Simulation summary

clean NiO(100), etch step *Ni + *OH + HBr(g) → *Ni-Br + H2O(g) (HBr turning OH into H2O; once the site has reacted with 1 HBr), simulation cell with a 1.38 nm² cross-section parallel to the surface by r2SCAN+rVV10 (remark: not checked against measurements; a barrierless path may exist; no Hubbard U) → forward activation barrier starting from the adsorbed reactant 0.74 eV, TS energy relative to separated reactants 0.03 eV, reverse activation barrier relative to the adsorbed products 0.16 eV
amorphous SiO2 surface bearing 4.1 OH groups per nm², reaction O-H* + O-Si(nPr)Cl2* → (O)2Si(nPr)Cl* + HCl (later ligand exchange; following O-H* + Si(nPr)Cl3 → O-Si(nPr)Cl2* + HCl; the grafted Si is bonded to one O of the surface), cell cross-section 1.45 nm² parallel to the surface by HSE06-D3(BJ)//r2SCAN+rVV10 (remark: r2SCAN+rVV10 missed its lab check on barriers; a higher saddle may lie on the way; one patch of a glass that a learned potential made) → energy barrier 1.47 eV, Ea,rev (from adsorbed products) 1.11 eV
clean Si(001)-2×1, reaction Si3H8(g) → Si2H5* + SiH3* (dissociative adsorption; the two halves go to facing atoms of two dimer rows) at whichever two nearby dimer atoms give the lowest path (bare Si and bare Si), 2.36 nm² cell by r2SCAN+rVV10 (remark: this method missed its lab check on barriers; a lower path may exist; a state with two lone dangling bonds may have a lower, spin-polarized form; its electronic state is in doubt) → surface reaction barrier from the adsorbed reactant, E_act 1.08 eV, transition state energy with respect to the isolated reactants 0.31 eV, Ea,rev 2.77 eV, overall activation energy, largest rise from any state to a later one 1.08 eV
hydroxylated monoclinic HfO2(-111), with 2.3 terminal OH and 2.3 bridging OH per nm², reaction O-H* + HfCp2Cl2 → O-Hf(C5H5)2Cl* + HCl (first ligand exchange), 1.31 nm² cell by rev-vdW-DF2//r2SCAN+rVV10 (remark: r2SCAN+rVV10 missed its lab check on barriers; a higher saddle may lie on the way; a lower path may exist; no saddle was found; the reference surface relaxed to a lower form; the surface rearranged as it relaxed) → barrier height with respect to the start of the path 1.49 eV
Nb(110) + 4.9 Cl nm⁻² (terrace), etch step *NbOCl2 + *Cl → NbOCl3(g) (the Nb is an adatom, and takes Cl from the terrace), simulation cell with a 1.23 nm² cross-section parallel to the surface by r2SCAN+rVV10 (remark: not checked against measurements; the initial surface has a lower form) → reaction barrier 0.16 eV
a-WO3 with 4.1 OH/nm² (W native oxide model), reaction O-H* + MoOCl4 → O-MoOCl3* + HCl, cell footprint 1.46 nm² by ωB97M-V//r2SCAN+rVV10 (remark: r2SCAN+rVV10 missed its lab check on barriers; a lower path may exist; one patch of a glass that a learned potential made; the saddle may be that of another motion) → ETS − EIS, with the adsorbed state as initial state (IS) 0.96 eV, TS energy relative to separated reactants -0.08 eV
otherwise H-covered GaN(0001) surface at −1.5% biaxial in-plane strain, reaction NH2* + H* → NH3(g) (recombinative desorption) at two neighbouring top atoms (Ga-NH2 and Ga-H), θ(H) = 3/4, in-plane cell area 1.02 nm² by ωB97M-V//r2SCAN+rVV10 (remark: r2SCAN+rVV10 missed its lab check on barriers; the surface rearranged as it relaxed) → energy barrier 1.97 eV, Ea,rev (from adsorbed products) 0.62 eV, overall activation energy, largest rise from any state to a later one, with desorption included 3.19 eV
β-Si3N4(10-10) (NH2: 4.5 nm⁻², NH: 4.5 nm⁻²), etch step (*N)3Si(NH2) + HF(g) → (*N)2SiF(NH2) + *NH (HF breaking the Si-N back bond, with a neighbouring group of the surface as the proton's relay), computational cell spanning 1.32 nm² in the surface plane by HSE06-D3(BJ)//r2SCAN+rVV10 with a ωB97M-V cluster correction (remark: r2SCAN+rVV10 missed its lab check on barriers) → E(TS) − E(adsorbed reactants) 2.04 eV, barrier height relative to the separated reactants 1.28 eV, Ea,rev 1.65 eV
W(110) (clean surface), reaction Ru(C6H6)(chd) → C12H13Ru* + H* (by C-H scission; Ru(C6H6)(chd) = (benzene)(1,3-cyclohexadiene)ruthenium), cell footprint 1.13 nm² by r2SCAN+rVV10 (remark: this method missed its lab check on barriers; crowded by its periodic images; the adsorbed molecule has a nearly broken bond) → ETS − EIS, with the adsorbed state as initial state (IS) 1.16 eV
a-Al2O3 with an OH site density of 7.2 sites/nm², reaction C3H9OSi* + H2 → C3H10OSi + H* at a full inhibitor layer of (diethylamino)trimethylsilane (bound by SiMe3(NEt2) + H* → SiC3H9* + C4H11N; 2.7 per nm²), cell footprint 1.11 nm² by optB88-vdW//r2SCAN+rVV10 (remark: r2SCAN+rVV10 missed its lab check on layers' densities and losses; one patch of a glass that a learned potential made; the slab has a lower form) → ETS − EIS, with the adsorbed state as initial state (IS) 1.77 eV, TS energy relative to separated reactants 1.69 eV, reaction energy from the separated reactants to the adsorbed products 1.05 eV, overall energy change of reaction from isolated reactants to isolated products 2.39 eV, desorption energy of the gaseous by-product 1.35 eV
bare anatase TiO2(101) slab, etch step PF3(g) → F (on 1 Ti) + PF2 (on 1 O and 1 Ti) (PF3 breaking its P-F bond), computational cell spanning 1.16 nm² in the surface plane by RPBE//r2SCAN+rVV10 (remark: not checked against measurements) → E(TS) − E(adsorbed reactants) 0.90 eV, barrier height relative to the separated reactants 1.03 eV, Ea,rev 1.18 eV, overall activation energy (maximum energy increase from any state to any subsequent state) 1.03 eV
otherwise H-terminated Si(110), reaction SiH2Cl2(g) → SiHCl2* + H* (dissociative adsorption) at two bonded surface atoms (bare Ge and bare Ge), cell cross-section 1.25 nm² parallel to the surface by HSE06-D3(BJ)//r2SCAN+rVV10 with a ωB97M-V cluster correction (remark: r2SCAN+rVV10 missed its lab check on barriers) → surface reaction barrier from the adsorbed reactant, E_act 0.80 eV, transition state energy with respect to the isolated reactants 0.32 eV, Ea,rev 2.28 eV, overall activation energy, largest rise from any state to a later one 0.80 eV
CoSi2(111) (Si/Co/Si top trilayer, no adsorbates), etch step CCl4(g) → CCl3 (near the surface, with no covalent bond to it) + Cl (on 1 Co and 1 Si) (CCl4 breaking its C-Cl bond), simulation cell with a 1.10 nm² cross-section parallel to the surface by r2SCAN+rVV10 (remark: not checked against measurements; the path was followed in a higher electronic state) → forward activation barrier starting from the adsorbed reactant 0.13 eV, TS energy relative to separated reactants -0.28 eV, reverse reaction barrier 0.73 eV, overall energy barrier (largest energy rise from any state to any later state) 0.13 eV
a-Ta2O5 with an OH site density of 4.7 sites/nm², reaction O-H* + MoOCl4 → O-MoOCl3* + HCl, cell footprint 1.27 nm² by HSE06-D3(BJ)//r2SCAN+rVV10 (remark: r2SCAN+rVV10 missed its lab check on barriers; a lower path may exist; a proton moves first, over the path's highest saddle; includes a surface proton's move; one patch of a glass that a learned potential made; other bonds change too; the slab has a lower form) → ETS − EIS, with the adsorbed state as initial state (IS) 0.25 eV
Cu2O(100) slab with 5.6 bridge-bonded OH per nm² (native Cu oxide model), reaction Ru(PhEt)(Et-chd) → C16H21Ru* + H* (by C-H scission; Ru(PhEt)(Et-chd) = (1-ethyl-1,4-cyclohexadiene)(ethylbenzene)ruthenium), cell footprint 1.43 nm² by HSE06-D3(BJ)//r2SCAN+rVV10 (remark: r2SCAN+rVV10 missed its lab check on barriers; a lower path may exist; crowded by its periodic images) → ETS − EIS, with the adsorbed state as initial state (IS) 1.79 eV, TS energy relative to separated reactants 0.44 eV
amorphous InGaZnO4 surface bearing 6.9 OH groups per nm², reaction O-H* + O-W(NtBu)2(NMe2)* → (O)2W(NtBu)2* + HNMe2 (later ligand exchange; following O-H* + W(NtBu)2(NMe2)2 → O-W(NtBu)2(NMe2)* + HNMe2; the grafted W is bonded to one O and one OH of the surface), cell cross-section 1.16 nm² parallel to the surface by ωB97M-V//r2SCAN+rVV10 (remark: r2SCAN+rVV10 missed its lab check on barriers; one patch of a glass that a learned potential made) → energy barrier 1.16 eV, Ea,rev (from adsorbed products) 0.51 eV
Ti(0001) with 7.6 F per nm² on its terrace, etch step *TiF + *F → TiF2(g) (the Ti is an adatom, and takes F from the terrace), 1.19 nm² cell by r2SCAN+rVV10 (remark: not checked against measurements; r2SCAN+rVV10's magnetism here may be an artefact; the initial surface has a lower form) → reaction barrier 0.61 eV
AlN(0001) with H background coverage around the reaction site, reaction GaCH3(g) + NH2* → NH(GaH(CH3))* (insertion in a surface bond) at a surface Al atom, H-covered to 0.75 monolayer, next to an H-covered Al, 1.00 nm² periodic surface cell by r2SCAN+rVV10 (remark: not checked against measurements; a higher saddle may lie on the way; an electron probably moves on adsorption; the surface has already gained unpaired spins; the surface rearranged as it relaxed) → surface reaction barrier from the adsorbed reactant, E_act 1.15 eV
clean CuO(111), ligand transfer O* + NbF5 → O-NbF4* + F*, which hands F to a top Cu atom (originally bonded to 3 O), simulation cell with a 1.39 nm² cross-section parallel to the surface by rev-vdW-DF2//r2SCAN+rVV10 (remark: not checked against measurements; a higher saddle may lie on the way; its electronic state is in doubt; r2SCAN+rVV10 distorts this crystal's cell) → forward activation barrier starting from the adsorbed reactant 0.66 eV, TS energy relative to separated reactants -0.75 eV, reverse reaction barrier 0.26 eV
Cu(111) (clean surface), reaction C2F3O2* → C2F3O* + O* at a full inhibitor layer of CF3COOH (bound by CF3COOH → C2O2F3* + ½ H2; 6.1 per nm²), cell footprint 1.48 nm² by RPBE//r2SCAN+rVV10 (remark: r2SCAN+rVV10 missed its lab check on layers' densities and losses; other bonds change too) → energy barrier 2.76 eV
clean InAs(110), etch step HBr(g) → Br (on 1 In) + H (on 1 As) (HBr splitting its H-Br bond, starting over In and As), simulation cell with a 1.57 nm² cross-section parallel to the surface by RPBE//r2SCAN+rVV10 (remark: not checked against measurements) → forward activation barrier starting from the adsorbed reactant 0.22 eV, TS energy relative to separated reactants 0.27 eV, reverse reaction barrier 1.12 eV, overall energy barrier (largest energy rise from any state to any later state) 0.27 eV
bare Ge(100) in the p(2×2) buckled-dimer reconstruction, reaction GeH4 → GeH3* + H*, cell footprint 1.28 nm² by optB88-vdW//r2SCAN+rVV10 (remark: r2SCAN+rVV10 missed its lab check on barriers; a lower path may exist) → ETS − EIS, with the adsorbed state as initial state (IS) 0.61 eV, TS energy relative to separated reactants 0.26 eV
fluorinated beta-Ga2O3(010), 11.6 F/nm², ligand transfer F* + AlCl(CH3)2 → Cl* + AlF(CH3)2, which hands Cl to a top Ga atom (originally bonded to 3 F and 2 O; already with 2 Cl in place of as many F), simulation cell with a 1.37 nm² cross-section parallel to the surface by RPBE//r2SCAN+rVV10 (remark: r2SCAN+rVV10 missed its lab check on barriers; a higher saddle may lie on the way; the surface is metastable, as it has a lower form) → forward activation barrier starting from the adsorbed reactant 1.08 eV, TS energy relative to separated reactants 0.22 eV
otherwise H-terminated 4H-SiC(000-1), reaction SiH3* + H* → SiH2* + H2(g) (elimination from an adsorbed fragment; the group's H leaves with the other site's H) at two neighbouring top atoms (C-SiH3 and C-H), calculated in a cell of 0.98 square nanometers by RPBE//r2SCAN+rVV10 (remark: not checked against measurements) → energy barrier 3.53 eV, activation barrier for the reverse reaction, starting from the adsorbed products 1.87 eV